Simulation summary

1. Mo3Co3Ag2 (Pmm2): GGA-PBEsol (remark: without LO-TO splitting) highest zone-center phonon frequency 263 cm⁻¹
2. CaZn3Se3Te (R3m): GGA-PBEsol (remark: without LO-TO splitting) highest zone-center phonon frequency 258 cm⁻¹
3. rhombohedral NaAg2ScCl6 (#146): GGA-PBEsol (remark: without LO-TO splitting) highest zone-center phonon frequency 285 cm⁻¹
4. monoclinic Pd2AlGe (#14): PET-MAD-S 1.6 (machine-learned potential) (remark: without LO-TO splitting) highest zone-center phonon frequency 331 cm⁻¹
5. monoclinic C5H8F4N2O (#15): PET-OMat-S+D3(BJ) (machine-learned potential) (remark: without LO-TO splitting) highest zone-center phonon frequency 3052 cm⁻¹
6. orthorhombic La2Ag3Al (#69): GGA-PBEsol (remark: without LO-TO splitting) highest zone-center phonon frequency 264 cm⁻¹
7. tetragonal Ru4IrNiAl6 (#99): SevenNet-l3i5 (machine-learned potential) (remark: without LO-TO splitting) highest zone-center phonon frequency 353 cm⁻¹
8. orthorhombic MoV2C (#63): MACE-MPA-0 (machine-learned potential) (remark: without LO-TO splitting) highest zone-center phonon frequency 418 cm⁻¹
9. Fe3GaCd2 (P4/mmm): GGA-PBEsol (remark: without LO-TO splitting) highest zone-center phonon frequency 256 cm⁻¹
10. tetragonal BaAgPTe4 (#82): SevenNet-0 (machine-learned potential) (remark: doubtful: it relaxed to a cell whose proportions differ from the given one's by over 8%; without LO-TO splitting) highest zone-center phonon frequency 286 cm⁻¹
11. orthorhombic BeCdZnSe3 (#44): PET-OMAD-S (machine-learned potential) (remark: without LO-TO splitting) highest zone-center phonon frequency 490 cm⁻¹
12. CuV2Se4 (C2/m): MACE-MPA-0 (machine-learned potential) (remark: without LO-TO splitting) highest zone-center phonon frequency 242 cm⁻¹
13. tetragonal SmTi2AlN (#123): PET-OMat-S (machine-learned potential) (remark: without LO-TO splitting) highest zone-center phonon frequency 544 cm⁻¹
14. monoclinic C28H20F4N6 (#11): PET-OMAD-S+D3(BJ) (machine-learned potential) (remark: without LO-TO splitting) highest zone-center phonon frequency 3281 cm⁻¹
15. monoclinic C10H8I2N2Pt (#15), at 4 GPa: r2SCAN+D3(BJ) (remark: without LO-TO splitting) highest zone-center phonon frequency 3223 cm⁻¹
16. cubic TaRuNi4 (#216): GGA-PBEsol (remark: without LO-TO splitting) highest zone-center phonon frequency 438 cm⁻¹
17. InAu3O6 (P-1): GGA-PBEsol (remark: doubtful: it relaxed to a cell whose proportions differ from the given one's by over 8%; without LO-TO splitting) highest zone-center phonon frequency 722 cm⁻¹
18. Mn2O3 (Ia-3): GGA-PBEsol (remark: without LO-TO splitting) highest zone-center phonon frequency 582 cm⁻¹
19. MoPdS4 (P21/c): HSE (remark: without LO-TO splitting) highest zone-center phonon frequency 418 cm⁻¹
20. monoclinic Ca2CoBiO6 (#12): PET-OMat-S (machine-learned potential) (remark: without LO-TO splitting) highest zone-center phonon frequency 542 cm⁻¹
21. tetragonal ordered In0.75Ga0.25As0.75Sb0.25 (#123): PET-OMAD-S (machine-learned potential) (remark: without LO-TO splitting) highest zone-center phonon frequency 187 cm⁻¹
22. Pd3Al7 (Im-3m): SevenNet-l3i5 (machine-learned potential) (remark: without LO-TO splitting) highest zone-center phonon frequency 385 cm⁻¹
23. CrBiO3 (Pm-3m): GGA-PBEsol (remark: not the ground state; without LO-TO splitting) highest zone-center phonon frequency 576 cm⁻¹
24. Mo2Fe3Ni4 (C2/m): SevenNet-l3i5 (machine-learned potential) (remark: without LO-TO splitting) highest zone-center phonon frequency 254 cm⁻¹
25. cubic In3AlO (#221): r²SCAN (remark: without LO-TO splitting) highest zone-center phonon frequency 170 cm⁻¹
26. tetragonal ZnAl2SnN4 (#121): optPBE-vdW (remark: without LO-TO splitting) highest zone-center phonon frequency 649 cm⁻¹
27. orthorhombic BePb3S3Se (#47): PET-MAD-S 1.6 (machine-learned potential) (remark: without LO-TO splitting) highest zone-center phonon frequency 293 cm⁻¹
28. tetragonal WFe2Pt (#119): EAM (force field) (remark: without LO-TO splitting) highest zone-center phonon frequency 238 cm⁻¹
29. rhombohedral BaTiP2 (#166): PET-MAD-S 1.6 (machine-learned potential) (remark: without LO-TO splitting) highest zone-center phonon frequency 326 cm⁻¹
30. La3Zn2Sn2 (Immm): MACE-MPA-0 (machine-learned potential) (remark: without LO-TO splitting) highest zone-center phonon frequency 206 cm⁻¹
31. orthorhombic Cu3ClI2 (#44): PET-MAD-S 1.6 (machine-learned potential) (remark: without LO-TO splitting) highest zone-center phonon frequency 223 cm⁻¹
32. rhombohedral Au3Sn4 (#166): SevenNet-l3i5 (machine-learned potential) (remark: without LO-TO splitting) highest zone-center phonon frequency 121 cm⁻¹